DFT results

Formula	Symmetry	Case	Method	Volume [Å^3/atom]
Hf3ZrS8	#164	-	r2SCAN+rVV10	22.5
PdNiGeSi	#31	-	MACE-MPA-0 (machine-learned potential)	14.3
HgZn5S6	P3m1	-	GGA-PBEsol	20.2
TiTaRu2	Fm-3m	at 6 GPa	r2SCAN meta-GGA	14.8